Calculated properties

DFT (r2SCAN) gives SnSi4CGe4 (No. 8) (+0.8% (001) biaxial strain) an electronic density of states near the Fermi level (within about 0.2 eV) of 0.074 states/eV per atom, an E(ε) − E(0) of 1.339 meV/atom and a ⟨σ∥⟩ (tension positive) of 1.396 GPa. EAM (force field) predicts that B2 NiAl (Pm-3m) (+2.4% uniaxial strain along [001]) has an E(ε) − E(0) of 1.204 meV/atom and a uniaxial stress σ (positive in tension) of 1.380 GPa.